TiAuZn (space group P-62m)
functional: r2SCAN
d_NN(Au–Zn): 2.64 Å
d_NN(Ti–Au): 2.78 Å

RbK2GdF6 (space group C2/m)
functional: r2SCAN
calculated VBM–CBM gap: 6.03 eV

Cu2RhSe4 (space group P2/m)
functional: r2SCAN
principal component of the electric field gradient at the copper site: 4.53 ×10²¹ V/m²
η_Q(Cu): 0.26
magnitude of C_Q(Cu): 24.1 MHz
Cu NQR frequency ν_NQR (highest line): 12.2 MHz
principal component of the electric field gradient at the rhodium site: -1.82 ×10²¹ V/m²
η_Q(Rh): 0.55

C10H24N2O4 (space group C2/m)
functional: r2SCAN+rVV10
hole effective mass along the b axis: 2.3 m_e
m_h* along a: 14 m_e

Mg2Ru12P7 (space group P-6)
functional: r2SCAN
average volume of magnesium atoms by Bader partitioning: 6.0 Å^3
average volume of ruthenium atoms by Bader partitioning: 15.6 Å^3
average volume of phosphorus atoms by Bader partitioning: 13.1 Å^3

TiNbMoZn (space group P4mm)
functional: r2SCAN
imaginary part of the interband dielectric function at 0.5 eV: 60
imaginary part of the interband dielectric function at 0.75 eV: 47
imaginary part of the interband dielectric function at 1 eV: 39
imaginary part of the interband dielectric function at 1.25 eV: 33
imaginary part of the interband dielectric function at 1.5 eV: 32
imaginary part of the interband dielectric function at 2 eV: 24

Ca2FePtO6 (space group P21/c)
functional: r2SCAN+U
bulk modulus: 172 GPa

Sr2AgSn8 (space group P4/mmm)
functional: r2SCAN
abs. cross section per particle volume (small sphere in water, 400–700 nm): 13 μm²/μm³
abs. cross section per particle volume (small sphere in water, 700–1350 nm): 1.9 μm²/μm³

CsRb2TeF (space group P4/mmm)
functional: r2SCAN+rVV10 shifted to the HSE06 gap
ordinary-ray index of refraction at a wavelength of 589 nm: 2.04
refractive index at 589 nm for light polarized along c: 2.05

C9H15NO8 (space group P21)
functional: HSE06
calculated VBM–CBM gap: 4.33 eV

Sc6Au2CO (space group Fm-3m)
functional: r2SCAN
Fermi-level DOS projected onto Sc 3d orbitals (per eV per Sc atom): 1.51
Fermi-level DOS projected onto Au 5d orbitals (per eV per Au atom): 0.12
Fermi-level DOS projected onto C 2p orbitals (per eV per C atom): 0.035
Fermi-level DOS projected onto O 2p orbitals (per eV per O atom): 0.016

Mg2Zr4CN (space group P-3m1)
functional: r2SCAN
d_NN(Zr–N): 2.27 Å
d_NN(Zr–C): 2.29 Å
d_NN(Mg–Zr): 3.27 Å

SrMgAu4Sn2 (space group R-3m)
functional: r2SCAN
formation energy per atom: -0.48 eV atom⁻¹

Rb2Li2TiSe4 (space group P42/mcm)
functional: r2SCAN+rVV10
d_NN(Ti–Se): 2.38 Å
d_NN(Li–Se): 2.55 Å
d_NN(Rb–Se): 3.61 Å

Sr2Ag2TeSF2 (space group P4mm)
functional: r2SCAN
K/μ: 2.10
v_l: 4.00 km/s
transverse acoustic velocity: 2.16 km/s
Debye sound velocity v_D: 2.41 km/s
characteristic Debye temperature Θ: 261 K
minimal lattice thermal conductivity (k_min): 0.61 W m-1 K-1

LaNpN2Te (space group Cmcm)
functional: r2SCAN
volume: 21.3 Å3/atom

Rb3ScSb2Te6 (space group C2/m)
functional: r2SCAN+rVV10
volume: 35.8 Å3/atom

BaPt2P2 (space group I4/mmm)
functional: r2SCAN
calculated VBM–CBM gap: 0.00 eV

La2CoCu (space group Amm2)
functional: r2SCAN
maximum ρλ over the transport axes: 41.3 ×10⁻¹⁶ Ω m²

YScZn4 (space group F-43m)
functional: r2SCAN
principal component of the electric field gradient at the yttrium site: 0.00 ×10²¹ V/m²
principal component of the electric field gradient at the scandium site: 0.00 ×10²¹ V/m²
principal component of the electric field gradient at the zinc site: 2.69 ×10²¹ V/m²
η_Q(Zn): 0.00
magnitude of C_Q(Zn): 7.95 MHz
Zn NQR frequency ν_NQR (highest line): 2.38 MHz

Ba2Ga3Al5 (space group P-4m2)
functional: r2SCAN
modulus of rigidity: 38.3 GPa
Young's modulus: 93.2 GPa
negative ratio of transverse to axial strain: 0.22
crystal density: 4.47 g/cm3
bulk modulus B: 54.8 GPa
universal elastic anisotropy index: 0.05

Gd4ZrO4Se4 (space group C2/m)
functional: r2SCAN
hole effective mass at 17° from the a* axis: 0.85 m_e
hole effective mass along the b axis: 2.8 m_e
valence-band hole effective mass at an angle of 17° to c: 5.1 m_e

Na2CdPd2O6 (space group C2/m)
functional: r2SCAN
hole effective mass along the b axis: 2.3 m_e
hole effective mass at 14° from [10−1]: 2.4 m_e
hole effective mass at 10° from [101]: 8.4 m_e

PaSeCl2 (space group P21/m)
functional: r2SCAN+rVV10
volume: 30.6 Å3/atom

chopinite trimagnesium phosphate (space group P21/c)
functional: r2SCAN
single-crystal elastic constant C44: 73.1 GPa
single-crystal elastic constant C55: 60.7 GPa
single-crystal elastic constant C66: 49.7 GPa
single-crystal elastic constant C15: -26.3 GPa
single-crystal elastic constant C25: -12.5 GPa
single-crystal elastic constant C35: -18.8 GPa

Hf12TiAl3 (space group P4/mmm)
functional: r2SCAN
imaginary part of the interband dielectric function at 0.5 eV: 83
imaginary part of the interband dielectric function at 0.75 eV: 63
imaginary part of the interband dielectric function at 1 eV: 51
imaginary part of the interband dielectric function at 1.25 eV: 44
imaginary part of the interband dielectric function at 1.5 eV: 32
imaginary part of the interband dielectric function at 2 eV: 23

CrMn3 (space group P-4m2)
functional: r2SCAN
magnetic moment: 0.94 Bohr magnetons per atom

CsPuO4 (space group P21/c)
functional: r2SCAN
m*_DOS (electrons): 4.0 m_e
300 K effective density of conduction-band states N_C: 2e+20 cm^-3
energy of the next same-spin conduction band above the lowest conduction band: 0.02 eV
opposite-spin CB edge relative to the overall CB minimum: 0.02 eV
hole effective mass: 6.9 m_e
valence band DOS mass: 7.5 m_e

Ba2AgZn4Ge3 (space group P-4m2)
functional: r2SCAN
free-carrier plasma energy without interband screening: 3.24 eV
lowest principal unscreened plasma frequency: 2.60 eV
ħω of the lowest plasmon: 11.68 eV
solar absorptivity of the opaque material: 46 %
luminous transmittance T_lum for a 10 nm thin film: 19 %
spectral width of the hyperbolic regime: 0.02 eV

YAlH6 (space group R-3m)
functional: r2SCAN
average volume of yttrium atoms by Bader partitioning: 13.8 Å^3
average volume of aluminum atoms by Bader partitioning: 4.3 Å^3
average volume of hydrogen atoms by Bader partitioning: 8.2 Å^3

Ti3InAl2 (space group P4/mmm)
functional: r2SCAN
density of states at the Fermi level: 0.72 per eV per atom

Tl2ReI2Br4 (space group C2/m)
functional: HSE06
calculated direct gap E_g^dir: 2.41 eV